bare Ru(0001) vs. methylated amorphous SiO2 standing in for SiOCH, σ(Si-CH3) = 2.8 nm⁻², σ(OH) = 1.4 nm⁻², initial uptake of (1-ethyl-1,4-cyclohexadiene)(ethylbenzene)ruthenium after the inhibitor bis(dimethylamino)dimethylsilane (100 Pa; a full layer wherever it stays), 10 Pa precursor partial pressure; transition-state theory on rev-vdW-DF2//r2SCAN+rVV10 (no better than guessing on published processes) (remark: this method missed its lab check on sticking probabilities; first steps on ideal surfaces, not a film's selectivity; one patch of a glass that a learned potential made; the limits are for a further step that takes 1 s or no time; the slab may have a lower form; this approach missed its lab check on selectivity; uptake on Ru(0001) is rough; uptake on SiOCH may be too low); lower limit of log10 of the uptake rate on Ru(0001) over that on SiOCH (250 °C): -7.2; lower limit of log10 of the uptake rate on Ru(0001) over that on SiOCH (350 °C): -5.7; upper limit of log10 of the uptake rate on Ru(0001) over that on SiOCH (250 °C): -4.4; upper limit of log10 of the uptake rate on Ru(0001) over that on SiOCH (350 °C): -1.1